First-principles data

Compound & Space group & Case & Theory & Seebeck coefficient at 300 K and an electron concentration of 10¹⁹ cm⁻³ in the constant relaxation time approximation [uV/K] & Electron inertial (conductivity) effective mass at 300 K for n = 10¹⁹ cm⁻³ [m0] & N$_{v}$*K* (n-type, 10¹⁹ cm⁻³, 300 K) & Maximum n-type power factor at 300 K (τ = 10 fs) [μW/(cm K²)] & (S²σ)_max for electron doping along the highest-PF axis (CRTA, τ = 10 fs, T = 300 K) [μW/(cm K²)] & Thermoelectric power factor (PF) anisotropy ratio, best/worst axis, with electron doping optimized for the best axis (T = 300 K) \\
\hline
Cu$_{3}$SbS$_{4}$ & P-43m & temperature: 300, bands: hse06, doping: 19 & Boltzmann transport at a constant relaxation time (r2SCAN's bands fitted to HSE06's, with spin-orbit coupling) & -267 & 0.62 & 1.4 & 5.6 & 5.6 & 1.0 \\